Simulation summary

Q: What does r2SCAN meta-GGA give for ScSbS in No. 129?
A: The a-axis length is 3.992 Å, the c lattice constant is 8.213 Å, the density ρ is 5.043 g cm⁻³, the average nearest-neighbour interatomic distance is 2.641 Å, the shortest center-to-vertex distance in the Sc coordination polyhedron is 2.551 Å and the maximum first-shell Sc–neighbour separation r_max is 3.246 Å.

Task: estimate the r2SCAN+D3(BJ) result for TaSn2SSe5 in P3m1 (-0.75% biaxial strain in the (0001) plane).
Answer: a-axis length 3.663 Å, c lattice constant 18.61 Å, density ρ 6.492 g cm⁻³, average nearest-neighbour interatomic distance 2.634 Å, shortest center-to-vertex distance in the Sn coordination polyhedron 2.577 Å and maximum first-shell Sn–neighbour separation r_max 2.669 Å